Calculated properties

interstitial C at the coincidence interface of RuAl(110) with Ti(0001), one solute atom per 1.26 nm², matched at 10:18 surface cells, rotated by 5.3°, Ti strained by -2.2% and -4.2%; RPBE (remark: the same calculation in r2SCAN missed its lab check; an idealized interface, with no sites tried inside the Ti; a lower, rearranged form isn't counted; the conductor would break within itself first); Rice-Wang change in cleavage work per impurity atom (negative when embrittling), impurity left on the RuAl side of the cleaved interface: 0.45 eV
interfacial Co in the Ru(0001)/Ti-TiN(111) coincidence interface (Ti-terminated TiN), 1.01 nm² of interface per solute atom, surface cell ratio 16:13, relative rotation 13.9°, residual TiN strain 0.3% / 0.3%; RPBE (remark: the same calculation in r2SCAN missed its lab check; an idealized interface, with no sites tried inside the TiN; the conductor would break within itself first); Rice-Wang change in cleavage work per impurity atom (negative when embrittling), impurity left on the TiN side of the cleaved interface: 0.45 eV
Pd impurity in the bcc-Mo Σ3(110) twist GB, area per solute atom of 0.84 nm²; DFT-PBEsol (remark: only its sign in r2SCAN was checked against measurements); Rice-Wang change in work of separation per solute atom, solute left in its as-cleaved position (negative if embrittling): -0.72 eV
S substituting for Ti at the (131) twin boundary in C54 TiSi2, one solute atom per 0.73 nm², with a the shortest axis and c the longest; RPBE (remark: not checked against measurements); Rice-Wang embrittlement energy per solute atom, signed negative for embrittlers and positive for cohesion enhancers, solute at its lowest-energy site on either fracture surface: -3.36 eV
interfacial W at coincident Mo(110)/Ti(0001), area per solute 1.05 nm², surface cell ratio 15:14, relative rotation 0.4°, residual Ti strain 1.4% / -0.6%; DFT-PBEsol (remark: the same calculation in r2SCAN missed its lab check; an idealized interface, with no sites tried inside the Ti; the partner has distorted; a lower, rearranged form isn't counted); Rice-Wang strengthening energy per solute atom (positive = strengthening, negative = embrittling), solute remaining on the Mo surface: 0.78 eV
Sb on the Si site at the (111) twin boundary in MnP-type NiSi, area per solute atom of 1.14 nm²; DFT-PBEsol (remark: not checked against measurements; the cut leaves faces that lie above the crystal's plain ones); Rice-Wang embrittlement energy per solute atom, signed negative for embrittlers and positive for cohesion enhancers, solute at its lowest-energy site on either fracture surface: -1.77 eV
N at the coincidence interface of Cu(111) with N-terminated WC-type TaN(0001), 0.66 nm² of interface per solute atom, surface cell ratio 4:3, relative rotation 30°, residual TaN strain -0.6% / -0.6%; DFT-PBEsol (remark: the same calculation in r2SCAN missed its lab check; an idealized interface, with no sites tried inside the TaN; the fracture surfaces are metastable); Rice-Wang strengthening energy per solute atom (positive = strengthening, negative = embrittling), solute remaining on the Cu surface: -0.69 eV
substitutional As on Si sites at the WSi2(110)/TiN(111) interface (tetragonal WSi2, N-terminated TiN), 0.71 nm² of interface per solute atom, surface cell ratio 4:9, relative rotation 0.2°, residual TiN strain 1.2% / 0.4%; DFT-r2SCAN (remark: this method missed its lab check; an idealized interface, with no sites tried inside the TiN); Rice-Wang change in cleavage work per impurity atom (negative when embrittling), impurity left on the WSi2 side of the cleaved interface: -1.55 eV; change in Griffith work of interfacial separation due to the solute, per unit area, solute on the WSi2 free surface after cleavage: -0.35 J/m^2
S-for-Al substitution at the Σ5 (310)[001] symmetric tilt grain boundary in RuAl of CsCl type, area per solute atom of 0.84 nm²; DFT-r2SCAN (remark: not checked against measurements); Rice-Wang embrittlement energy per solute atom, signed negative for embrittlers and positive for cohesion enhancers, solute at its lowest-energy site on either fracture surface: -1.03 eV; change in work of separation per area, solute in the most favourable surface site on either side of the fracture: -0.20 J/m^2; surface segregation energy from a substitutional site in bulk RuAl, solute at its most stable site on either fracture surface (negative if bound): -1.84 eV
interstitial F at the coincidence interface of C54 TiSi2(001) with two sheets of graphene, one solute atom per 0.59 nm², matched at 1:4 surface cells, rotated by 0.1°, graphene strained by -2.8% and -3.4%, with a the shortest axis and c the longest; rev-vdW-DF2 (remark: the same calculation in r2SCAN missed its lab check; an idealized interface, with no sites tried inside the graphene); Rice-Wang strengthening energy per solute atom (negative if embrittling) with the solute on the graphene fracture surface: 2.70 eV
Pd at the Σ13 (320)[001] STGB in fcc Cu, area per solute atom of 0.69 nm²; DFT-r2SCAN (remark: only its sign was checked against measurements); Rice-Wang change in work of separation per solute atom, solute left in its as-cleaved position (negative if embrittling): 0.31 eV; change in the Griffith work of interfacial separation due to the solute (solute left at the site where cleavage finds it): 0.07 J/m^2
interfacial Ti at coincident Mo(110)/Ru(0001), area per solute 1.05 nm², surface cell ratio 15:16, relative rotation 24.7°, residual Ru strain 3% / 0.9%; DFT-PBEsol (remark: the same calculation in r2SCAN missed its lab check; an idealized interface, with no sites tried inside the Ru); Rice-Wang strengthening energy per solute atom (positive = strengthening, negative = embrittling), solute remaining on the Ru surface: 0.16 eV
H at the coincidence interface of Rh(111) with bcc Ta(110), one solute atom per 0.75 nm², matched at 6:5 surface cells, rotated by 19.5°, Ta strained by -0.4% and -2.4%; DFT-PBEsol (remark: the same calculation in r2SCAN missed its lab check; an idealized interface, with no sites tried inside the Ta; the conductor would break within itself first); Rice-Wang strengthening energy per solute atom (positive = strengthening, negative = embrittling), solute remaining on the Ta surface: -1.03 eV
Cl-for-Al substitution at the Σ5 (210)[001] symmetric tilt grain boundary in NiAl of CsCl type, area per solute atom of 0.73 nm²; DFT-r2SCAN (remark: not checked against measurements; a lower, rearranged form isn't counted; the host has moments that may be an artifact); Rice-Wang embrittlement energy per solute atom, signed negative for embrittlers and positive for cohesion enhancers, solute at its lowest-energy site on either fracture surface: -3.26 eV; change in work of separation per area, solute in the most favourable surface site on either side of the fracture: -0.71 J/m^2; surface segregation energy from a substitutional site in bulk NiAl, solute at its most stable site on either fracture surface (negative if bound): -5.35 eV
interfacial Sn at coincident Cu(111)/Ti(0001), area per solute 0.66 nm², surface cell ratio 4:3, relative rotation 30°, residual Ti strain -0.6% / -0.6%; RPBE (remark: the same calculation in r2SCAN missed its lab check; an idealized interface, with no sites tried inside the Ti; the conductor would break within itself first); Rice-Wang strengthening energy per solute atom (positive = strengthening, negative = embrittling), solute remaining on the Ti surface: -1.02 eV
interstitial oxygen at the coincidence interface joining Si-terminated CoSi2(111) and N-terminated WC-type TaN(0001), 0.86 nm² of interface per solute atom, surface cell ratio 7:12, relative rotation 10.9°, residual TaN strain -2.2% / -2.2%; RPBE (remark: the same calculation in r2SCAN missed its lab check; an idealized interface, with no sites tried inside the TaN; a lower structure may exist; the clean interface may be only metastable; the fracture surfaces are metastable; a lower, rearranged form isn't counted; the conductor would break within itself first); Rice-Wang change in cleavage work per impurity atom (negative when embrittling), impurity left on the TaN side of the cleaved interface: -1.25 eV
O segregated at the Σ7 (321)[-111] symmetric tilt grain boundary in fcc Ir, area per solute atom of 0.83 nm²; DFT-r2SCAN (remark: only its sign was checked against measurements); Rice-Wang change in work of separation per solute atom, solute left in its as-cleaved position (negative if embrittling): -2.19 eV; change in the Griffith work of interfacial separation due to the solute (solute left at the site where cleavage finds it): -0.42 J/m^2
interstitial N at the coincidence interface of Si-terminated CoSi2(111) with two sheets of graphene, a single solute atom per 1.10 nm², 3:7 in-plane cell ratio, misoriented by 10.9°, graphene strained 0.1%/0.1%; r²SCAN+rVV10 (remark: the same calculation in r2SCAN missed its lab check; an idealized interface, with no sites tried inside the graphene); Rice-Wang strengthening energy per solute atom (negative if embrittling) with the solute on the graphene fracture surface: 4.04 eV; change in the work of separation per area (solute on the graphene fracture surface): 0.59 J/m²
P substituting for Cu at the Σ5 (310)[001] symmetric tilt grain boundary in θ-CuAl2, one solute atom per 0.91 nm²; DFT-PBEsol (remark: not checked against measurements); Rice-Wang embrittlement energy per solute atom, signed negative for embrittlers and positive for cohesion enhancers, solute at its lowest-energy site on either fracture surface: -0.90 eV
interfacial F in the Cu(111)/Si3N4(0001) coincidence interface (beta polymorph of Si3N4), 0.50 nm² of interface per solute atom, surface cell ratio 9:1, relative rotation 0°, residual Si3N4 strain -0.3% / -0.3%; RPBE (remark: the same calculation in r2SCAN missed its lab check; an idealized interface, with no sites tried inside the Si3N4; the conductor would break within itself first; the fracture surfaces are metastable; includes a transfer of charge that parted faces wouldn't have); Rice-Wang change in cleavage work per impurity atom (negative when embrittling), impurity left on the Si3N4 side of the cleaved interface: -0.88 eV
interstitial O segregated to the RuAl(110)/TiN(111) interface with N termination of the TiN, 1.64 nm² of interface per solute atom, surface cell ratio 13:21, relative rotation 11.3°, residual TiN strain 1.7% / -1.2%; DFT-r2SCAN (remark: this method missed its lab check; an idealized interface, with no sites tried inside the TiN; the host has moments that may be an artifact); Rice-Wang change in cleavage work per impurity atom (negative when embrittling), impurity left on the TiN side of the cleaved interface: 0.77 eV; change in Griffith work of interfacial separation due to the solute, per unit area, solute on the TiN free surface after cleavage: 0.08 J/m^2
interstitial F at the coincidence interface of B20 CoSi(001) with Ta-terminated WC-type TaN(0001), 1.54 nm² of interface per solute atom, surface cell ratio 8:21, relative rotation 0°, residual TaN strain -0.5% / -1.5%; DFT-PBEsol (remark: the same calculation in r2SCAN missed its lab check; an idealized interface, with no sites tried inside the TaN; the interface was relaxed in a higher electronic state; the conductor would break within itself first); Rice-Wang change in cleavage work per impurity atom (negative when embrittling), impurity left on the CoSi side of the cleaved interface: -2.39 eV
thallium at the Σ5 (310)[001] symmetric tilt grain boundary in fcc gold, area per solute atom of 0.54 nm²; DFT-PBEsol (remark: only its sign in r2SCAN was checked against measurements); Rice-Wang embrittlement energy per solute atom, signed negative for embrittlers and positive for cohesion enhancers, solute at its lowest-energy site on either fracture surface: -0.64 eV
gold at the coincidence-lattice interface of copper (111) with the nitrogen-terminated (111) face of TiN, 0.66 nm² of interface per solute atom, surface cell ratio 4:3, relative rotation 30°, residual TiN strain -2.4% / -2.4%; RPBE (remark: the same calculation in r2SCAN missed its lab check; an idealized interface, with no sites tried inside the TiN); Rice-Wang change in cleavage work per impurity atom (negative when embrittling), impurity left on the TiN side of the cleaved interface: 1.35 eV
Al segregant at the Ta-terminated Ir(111)/WC-type TaN(0001) coincidence interface, 1.02 nm² of interface per solute atom, surface cell ratio 16:13, relative rotation 13.9°, residual TaN strain 2.7% / 2.7%; RPBE (remark: the same calculation in r2SCAN missed its lab check; an idealized interface, with no sites tried inside the TaN; the conductor would break within itself first); Rice-Wang change in cleavage work per impurity atom (negative when embrittling), impurity left on the TaN side of the cleaved interface: 1.02 eV
S at the Cu(111)/bilayer graphene coincidence interface, a single solute atom per 0.66 nm², 12:13 in-plane cell ratio, misoriented by 16.1°, graphene strained -1.5%/-1.5%; RPBE+D4 (remark: the same calculation in r2SCAN missed its lab check; an idealized interface, with no sites tried inside the graphene); Rice-Wang strengthening energy per solute atom (negative if embrittling) with the solute on the graphene fracture surface: 3.54 eV
Cl at the coincidence interface of Ir(111) with β-Si3N4(0001), one solute atom per 1.60 nm², matched at 25:3 surface cells, rotated by 30°, Si3N4 strained by 3.2% and 3.2%; DFT-r2SCAN (remark: this method missed its lab check; an idealized interface, with no sites tried inside the Si3N4; may not be fully relaxed); Rice-Wang strengthening energy per solute atom (positive = strengthening, negative = embrittling), solute remaining on the Ir surface: -2.02 eV; change in work of separation per area for cleavage that leaves the solute on iridium: -0.20 J/m^2
interstitial H at the Σ11 (113)[1-10] symmetric tilt grain boundary in L12 Al3Sc, area per solute atom of 1.11 nm²; DFT-PBEsol (remark: not checked against measurements); Rice-Wang embrittlement energy per solute atom, signed negative for embrittlers and positive for cohesion enhancers, solute at its lowest-energy site on either fracture surface: -0.37 eV
Cl substituting for Si at the coincidence interface of tetragonal WSi2(110) with Si-terminated 3C-SiC(111), one solute atom per 0.71 nm², matched at 4:9 surface cells, rotated by 0.2°, SiC strained by -1.7% and -2.5%; DFT-r2SCAN (remark: this method missed its lab check; an idealized interface, with no sites tried inside the SiC; includes a transfer of charge that parted faces wouldn't have); Rice-Wang change in cleavage work per impurity atom (negative when embrittling), impurity left on the SiC side of the cleaved interface: -2.62 eV; change in Griffith work of interfacial separation due to the solute, per unit area, solute on the SiC free surface after cleavage: -0.59 J/m^2
N segregant at the Ta-terminated Rh(111)/WC-type TaN(0001) coincidence interface, 1.00 nm² of interface per solute atom, surface cell ratio 16:13, relative rotation 13.9°, residual TaN strain 1.5% / 1.5%; DFT-PBEsol (remark: the same calculation in r2SCAN missed its lab check; an idealized interface, with no sites tried inside the TaN; the conductor would break within itself first); Rice-Wang change in cleavage work per impurity atom (negative when embrittling), impurity left on the TaN side of the cleaved interface: -2.29 eV
Ta at the (10-11)[1-210] symmetric tilt grain boundary in hcp Ru, one solute atom per 0.66 nm²; DFT-PBEsol (remark: only its sign in r2SCAN was checked against measurements); Rice-Wang change in work of separation per solute atom, solute left in its as-cleaved position (negative if embrittling): 0.28 eV
C at the Rh(111)/bilayer graphene coincidence interface, a single solute atom per 0.81 nm², 13:16 in-plane cell ratio, misoriented by 13.9°, graphene strained -1.6%/-1.6%; rev-vdW-DF2 (remark: the same calculation in r2SCAN missed its lab check; an idealized interface, with no sites tried inside the graphene); Rice-Wang strengthening energy per solute atom (negative if embrittling) with the solute on the graphene fracture surface: 5.69 eV